Computed values

largely disordered Be3W on amorphous ZrO2 | r²SCAN with HSE06 band edges (remark: a learned potential made the glass; doubtful) | hole barrier height 3.888 eV
crystalline NiW electrode on a-HfSiO4, interfacial oxygen 4.5 nm⁻² | r2SCAN (remark: a learned potential made the glass; this method failed its lab check) | effective work function (EWF) 4.900 eV
InOF(100) (Fddd)/Ga2Te5(101) (I4/m) junction | r²SCAN+rVV10 | work of separation 1.15 J/m² | shortest interfacial contact distance 1.89 Å | interface dipole potential 1.42 eV
ErAs(100) (Fm-3m)/HfO2(001) (P4_2/nmc) junction | r²SCAN+rVV10 | shortest interfacial contact distance 2.23 Å | interface dipole potential 0.04 eV
film of TiGe2 on GaSb(110) | r2SCAN | γ_int 1.11 J/m²
In0.125Al0.375Ga0.5N/In0.1875Al0.8125N on ZnO(0001) | HSE06 + SOC | CBO (second layer − the first layer) 0.309 eV | computed band gap E_g of the first layer 3.211 eV | computed band gap E_g of the second layer 3.665 eV
In in place of Si at the interface of Y3Si5(0001) on Si(111), 1.3×10¹⁴ per cm² | HSE06 (remark: a nearly equal site gives another shift; an idealized interface; the same calculation in r2SCAN failed its lab check) | ΔE vs. main interface site (Si site, Si interior) 1.14 eV | energy change on moving the impurity from the main interface site to a substitutional site in the third atomic layer of Si 0.61 eV | site energy when replacing a host atom in the second silicon atomic layer, with the main interface site taken as zero 0.00 eV | E_rel (Si site, Y3Si5 atomic layer 2, main interface site = 0) 0.11 eV | energy at the Si site in bulk Y3Si5 relative to the main interface site -0.07 eV
film of Be on H-terminated diamond(001) | r²SCAN with HSE06 band edges (remark: this method failed its lab check) | electron barrier height 4.93 eV | hole barrier height 0.36 eV